First-principles data

r²SCAN+rVV10 gives a free-standing (011) film of 6 cation layers cut from polar orthorhombic (Pca21) ZrO2 (polar axis c, bare) (remark: not checked against measurements; it may have no barrier to the lower form; only metastable) a polar displacement ratio u_mid/u_bulk (mid-film component along u_bulk) of 58 %, a magnitude of the in-plane cation–anion polar displacement at the film center of 0.192 Å and a mid-film polar displacement δz (cations relative to anions, z toward the positive face) of 0.057 Å.